Formula & Symmetry & Case & Method & Remark & Result \\
\hline
NiCoIr₂ & I4/mmm, No. 139 & Zn dopant on a Co site (ZnCo), dopant: Zn, 20% & rev-vdW-DF2 & - & electronic density of states near the Fermi level (within about 0.4 eV) 1.469 states/eV per atom; degree of spin polarisation around EF -3.83 %; maximum local spin moment 0.202 μB \\
GaIn₅As₂Sb₄ & Pm, No. 6 & Sn dopant on a Sb site (SnSb) (site 4 of 4), 1/8 substitution & DFT (PBEsol) & - & electronic density of states near the Fermi level (within about 0.4 eV) 0.457 states/eV per atom \\
WZr₂Hf₂C₅ & R3m, No. 160 & Ti dopant on a Hf site (TiHf) (site 2 of 2), dopant: Ti, 16.7% & DFT (PBEsol) & doubtful: this method may have relaxed the cell to another structure than the given one & electronic density of states near the Fermi level (within about 0.4 eV) 0.236 states/eV per atom \\
Zr2TiNi & P4/mmm & - & MS1 & - & electronic density of states near the Fermi level (within about 0.4 eV) 1.060 states/eV per atom \\
CuIrSc₂ & P4/mmm, No. 123 & neutral Sc on the Ir site (ScIr), 32-site supercell & optB88-vdW & - & electronic density of states near the Fermi level (within about 0.4 eV) 0.757 states/eV per atom \\
Al₂Rh₂Si & P3̄m1, No. 164 & - & r2SCAN+D3(BJ)-ATM & - & electronic density of states near the Fermi level (within about 0.4 eV) 0.369 states/eV per atom \\
MoTi₅C₄Si₂ & P3m1, No. 156 & Ga dopant on a Si site (GaSi) (next to 3 Mo and 3 Ti), 1/8 substitution & HSE06 hybrid DFT & - & electronic density of states near the Fermi level (within about 0.4 eV) 0.237 states/eV per atom \\
TaNb2B4 & Immm & - & SCAN & - & electronic density of states near the Fermi level (within about 0.4 eV) 0.283 states/eV per atom \\
RhFeNb₆ & Pm3̄, No. 200 & - & HSE03 & - & electronic density of states near the Fermi level (within about 0.4 eV) 0.566 states/eV per atom \\
Ti₃Se₄ & P6₃/m, No. 176 & N dopant on a Se site (NSe) (6-fold site), dopant: N, 6.25% & GFN1-xTB (tight binding) & - & electronic density of states near the Fermi level (within about 0.4 eV) 2.613 states/eV per atom \\
Mn3Sn & P63/mmc & Lu substituting for Mn, 1 in 18 & r2SCAN meta-GGA & - & electronic density of states near the Fermi level (within about 0.4 eV) 0.732 states/eV per atom; degree of spin polarisation around EF -51.30 %; net magnetic moment of the simulation cell (spin only) 64.26 μB; maximum local spin moment 3.950 μB \\
Pt3Au2 & P-3m1 & Ag substituting for Au, 1 in 14 & r2SCAN meta-GGA & - & electronic density of states near the Fermi level (within about 0.4 eV) 0.871 states/eV per atom \\
L10 CuAu & - & - & PBEsol+D3(BJ) & - & electronic density of states near the Fermi level (within about 0.4 eV) 0.304 states/eV per atom \\
Cu₃Mg₂P & P6₃/mmc, No. 194 & - & r2SCAN meta-GGA & - & electronic density of states near the Fermi level (within about 0.4 eV) 0.195 states/eV per atom \\
CuRh₂Sr₃ & R3̄c, No. 167 & neutral Rh interstitial (Rhᵢ), 24-site supercell & r2SCAN+SOC & - & electronic density of states near the Fermi level (within about 0.4 eV) 0.693 states/eV per atom \\
Nb₃Ta₂CN₄ & P6̄m2, No. 187 & B dopant on a N site (BN) (next to 3 Nb and 3 Ta), 1/16 substitution & r2SCAN meta-GGA & - & electronic density of states near the Fermi level (within about 0.4 eV) 0.374 states/eV per atom \\
NbCa₅N₄F₂ & Amm2, No. 38 & Bi dopant on a Nb site (BiNb), 1/4 substitution & r2SCAN+D3(BJ)-ATM & doubtful: the cells may differ in a second way, such as a distortion that only some of them made, so their differences needn't come from the stated change & electronic density of states near the Fermi level (within about 0.4 eV) 0.134 states/eV per atom \\
AlTi₃Mg₂S₈ & R3̄m, No. 166 & neutral Ti vacancy defect (VTi), 28-site supercell & r2SCAN meta-GGA & - & electronic density of states near the Fermi level (within about 0.4 eV) 0.274 states/eV per atom; degree of spin polarisation around EF 62.37 %; net magnetic moment of the simulation cell (spin only) 1.998 μB; maximum local spin moment 0.602 μB \\
D022 Al₃Ti & I4/mmm, No. 139 & Mo dopant on a Ti site (MoTi), 1/9 substitution & r2SCAN meta-GGA & - & electronic density of states near the Fermi level (within about 0.4 eV) 0.378 states/eV per atom \\
AlZnCu₂Se₄ & I4̄2m, No. 121 & neutral Zn on the Se site (ZnSe), 32-site supercell & HISS & - & electronic density of states near the Fermi level (within about 0.4 eV) 0.303 states/eV per atom \\
NbTa₄TiC₆ & P3m1, No. 156 & - & r2SCAN+rVV10 & - & electronic density of states near the Fermi level (within about 0.4 eV) 0.309 states/eV per atom \\
CuAg₃ & P6̄m2, No. 187 & Ni dopant on a Cu site (NiCu), 1/9 substitution & HSE06 hybrid DFT & - & electronic density of states near the Fermi level (within about 0.4 eV) 0.251 states/eV per atom \\
TiNiAl2 & P4/mmm & - & vdW-DF3-opt2 & - & electronic density of states near the Fermi level (within about 0.4 eV) 0.565 states/eV per atom \\
Zn₃AuCa & C2/c, No. 15 & - & DFT (PBEsol) & - & electronic density of states near the Fermi level (within about 0.4 eV) 0.433 states/eV per atom \\
VYbO₄ & I4₁/amd, No. 141 & - & PBEsol+U & - & electronic density of states near the Fermi level (within about 0.4 eV) 1.318 states/eV per atom; degree of spin polarisation around EF -87.61 %; maximum local spin moment 0.850 μB \\
CuAgK₂F₆ & I4/mmm, No. 139 & - & HSE06 hybrid DFT & - & electronic density of states near the Fermi level (within about 0.4 eV) 0.242 states/eV per atom \\
Si₄GeSn₃ & R3, No. 146 & neutral Si vacancy defect (VSi) (next to 1 Ge and 3 Sn), 32-site supercell & r2SCAN meta-GGA & - & electronic density of states near the Fermi level (within about 0.4 eV) 0.265 states/eV per atom \\
Ir₃CoTi₄ & Cmmm, No. 65 & - & DFT (PBEsol) & - & electronic density of states near the Fermi level (within about 0.4 eV) 0.940 states/eV per atom; degree of spin polarisation around EF 5.45 %; maximum local spin moment 0.992 μB; formation energy referenced to the P4/mmm phases of TiIr and TiCo 1.568 meV atom⁻¹ \\
IrK₂O₄ & C2/m, No. 12 & neutral O vacancy defect (VO) (next to 1 Ir), 28-site supercell & DFT (PBEsol) & - & electronic density of states near the Fermi level (within about 0.4 eV) 0.444 states/eV per atom; degree of spin polarisation around EF 44.46 %; net magnetic moment of the simulation cell (spin only) 3.976 μB \\
Pd₅Ba & P6/mmm, No. 191 & Au dopant on a Pd site (AuPd) (8-fold site), 1/30 substitution & HSE06 hybrid DFT & - & electronic density of states near the Fermi level (within about 0.4 eV) 0.608 states/eV per atom \\
Nb₄C₂SiSn & P6̄m2, No. 187 & - & DFT (PBEsol) & - & electronic density of states near the Fermi level (within about 0.4 eV) 0.472 states/eV per atom \\
Ga₂AuRhSr & Cmme, No. 67 & Co dopant on a Rh site (CoRh), 1/6 substitution & HSEsol & - & electronic density of states near the Fermi level (within about 0.4 eV) 0.314 states/eV per atom \\